Computed values

Q: What does r²SCAN give for AlAs:O (F-43m, N_O = 6.8×10²⁰ cm⁻³, 3.12% of As sites) (neutral impurities periodically arranged on sites of 3m symmetry, cell dimensions from r2SCAN for the undoped crystal) (remark: not checked against measurements)?
A: The average relative lattice constant change expected on relaxing the supercell is -0.477 %, the relative change in lattice parameter per unit dopant concentration is -6.99 Å³ and the computed band gap change due to dopant-induced lattice strain alone is -0.022 eV.

Q: What does r²SCAN give for GaSb (F-43m) with B on 3.12% of the Ga sites (5.5×10²⁰ cm⁻³) (periodic array of neutral dopants, at the undoped r2SCAN+rVV10 lattice)?
A: The average relative lattice constant change expected on relaxing the supercell is -0.435 % and the relative change in lattice parameter per unit dopant concentration is -7.92 Å³.

Q: What does r²SCAN give for ZnSe:N (F-43m, N_N = 6.9×10²⁰ cm⁻³, 3.12% of Se sites) (neutral dopants in a periodic supercell, undoped r2SCAN lattice parameters) (remark: not checked against measurements)?
A: The average relative lattice constant change expected on relaxing the supercell is -0.667 %, the relative change in lattice parameter per unit dopant concentration is -9.70 Å³ and the computed band gap change due to dopant-induced lattice strain alone is 0.086 eV.

Task: estimate the r²SCAN result for rutile GeO2 (P42/mnm) with Cl at 3.12% of the O positions and a dopant density of 2.2 × 10²¹ /cm³ (neutral dopants in a periodic supercell, undoped r2SCAN lattice parameters) (remark: not checked against measurements).
Answer: average relative lattice constant change expected on relaxing the supercell 1.415 %, lattice strain Δc/c₀ at zero stress 1.127 %, relative linear expansion perpendicular to c expected on cell optimization 1.558 %, relative change in lattice parameter per unit dopant concentration 6.32 Å³ and computed band gap change due to dopant-induced lattice strain alone -0.559 eV

Q: What does r²SCAN give for InGaZnO4 (space group R3m) with 4% W substitution on the Ga sublattice (4.9×10²⁰ cm⁻³) (Ga and Zn ordered into distinct layers, ordered neutral dopants, lattice fixed at undoped-host r2SCAN values, 3m site) (remark: not checked against measurements; another form is close in energy, and other methods may prefer it)?
A: The average relative lattice constant change expected on relaxing the supercell is 0.195 %, the lattice strain Δc/c₀ at zero stress is 0.147 %, the relative linear expansion perpendicular to c expected on cell optimization is 0.219 %, the relative change in lattice parameter per unit dopant concentration is 3.97 Å³ and the computed band gap change due to dopant-induced lattice strain alone is -0.021 eV.

Task: estimate the r²SCAN result for BP (F-43m) with Si on 6.25% of the P sites (2.7×10²¹ cm⁻³) (periodic array of neutral dopants, at the undoped r2SCAN lattice) (remark: not checked against measurements).
Answer: average relative lattice constant change expected on relaxing the supercell 0.144 %, relative change in lattice parameter per unit dopant concentration 0.54 Å³ and computed band gap change due to dopant-induced lattice strain alone 0.006 eV